Si<sub>3</sub>Ge (P-4m2) with a substitutional O concentration of 7.5×10²⁰/cm³ (6.25% of Ge lattice sites), ordered alloy, periodic array of neutral dopants, at the undoped r2SCAN lattice, site symmetry mm2, no spin-orbit coupling; TASK on r2SCAN geometries (remark: not checked against measurements); energy of the conduction valley at 0.33 of the way from Γ to Z relative to the band edge (undoped host): 0.254 eV; change on doping in the energy of the conduction valley at 0.33 of the way from Γ to Z relative to the band edge: -0.254 eV
P-substituted Si<sub>3</sub>Ge (P-4m2 host, 0.521% P occupancy of the Si sites, 1.9×10²⁰ dopants per cm³), ordered alloy, periodic neutral doping, site next to 4 Si atoms, host r2SCAN lattice (no dopant-induced strain), site symmetry -42m, without spin-orbit coupling; LAK on r2SCAN geometries (remark: not checked against measurements; another form is close in energy, and other methods may prefer it); energy of the conduction valley at 0.33 of the way from Γ to Z relative to the band edge (undoped host): 0.156 eV; change on doping in the energy of the conduction valley at 0.33 of the way from Γ to Z relative to the band edge: -0.009 eV